Calculated properties

## alpha-Al₂O₃ (space group R3̄c, rhombohedral), carbon–hydrogen defect pair (C_{O}–Hᵢ), M_tot = 0 μ_B at q = +1, M_tot = 1 μ_B at q = 0
DFT-r2SCAN results
remark: a lower electronic state was found; such values missed their lab check
Franck–Condon relaxation energy in charge state +1 after a vertical transition from charge state 0: 1.50 eV
Franck–Condon relaxation energy in charge state 0 after a vertical transition from charge state +1: 4.48 eV

## interstitial hydrogen near the SiO₂/Si(110) heterointerface, 4.4 Å into amorphous SiO₂ from interface 1, bonded to 1 O at charge +1 and to 1 Si at charge -1, E_F at the Si VBM, H₂ molecule reference
DFT-r2SCAN results
remark: one site in one model; its rebonding leaves an atom further out short of a bond; not checked against measurements
formation energy (q = -1): 1.53 eV

## hydroxylated (0001) face of La₂O₃ in the hexagonal phase with an areal density of 10.0 OH per nm², band of the O-H stretch of OH bonded to two La (one mode per cell) at the reacting site after the step O-H* + MoO2Cl2 → O-MoO2Cl* + HCl, simulation cell of 1.2 nm²
DFT-PBEsol results
remark: not checked against measurements; one of several forms of this termination; the product may have lower forms
I_IR per cell (E ⊥ surface): 12 km/mol

## rutile SnO2 (space group P42/mnm), interstitial Ag, in the lowest form on its migration path
DFT-r2SCAN results
remark: the supercell may bias an open shell's anisotropy; not checked against measurements
minimum principal component of the elastic dipole tensor, charge state +2, Fermi level at the valence band maximum (positive for expansion): 12.7 eV
middle eigenvalue of the elastic dipole tensor, charge state +2, E_F at the valence band maximum (positive for lattice expansion): 17.1 eV
highest elastic dipole principal value for the defect with charge +2, Fermi level at the top of the valence band (expansion positive): 22.3 eV